Computed values

HSE06+D3(BJ) predicts that As2S2Se (space group R-3m) (remark: doubtful) has a harmonic average of the effective mass of holes over crystal directions of 0.358 m_0.

r²SCAN predicts that In4Al3P6Sb (space group R3m) has a theoretical density of 4.075 g/cm3, an average nearest-neighbor distance of 2.475 Å, a lattice parameter a of 4.114 Å, a c-axis length of 70.71 Å and an average Al-site bond length (4 nearest neighbors) of 2.497 Å.

GGA-PBEsol predicts that In3AlP2Sb2 (space group Amm2) (uniaxial strain ε = -2% along [100]) has a volume of 28.1 Å3/atom.

r2SCAN+D3(BJ) gives niobium disulfide (space group R3m) an E_f of -1.26 eV per atom. Experiment gives NbS2 (phase not stated) a formation enthalpy of -1.23 eV/atom (298.15 K).

LDA+SOC gives VMn2Ge (space group P4/mmm) (under biaxial strain of -2.4% in the (100) plane) a net spin moment of 0.18 μB/atom.

LDA gives antimony trichloride (space group P-31m) a single-crystal elastic constant C33 of 20.26 GPa, a single-crystal elastic constant C44 of 4.60 GPa and a Poisson's ratio νH in the Hill approximation of 0.313.

r²SCAN gives Ti2CrIr2NiGa2 (space group P-4m2) (remark: doubtful) an E_f of -0.66 eV per atom.

HSE gives Sn2MnTe4 (space group C2/m) (magnetic configuration: parallel) a net spin moment of 0.54 μB/atom.